First-principles data

compound; space group; theory; mean atoms-in-molecules (AIM) basin volume for Zr [Å^3]; mean atoms-in-molecules (AIM) basin volume for Pt [Å^3]
Zr-Pt compound Zr5Pt3; P6_3/mcm; r2SCAN; 15.4; 27.3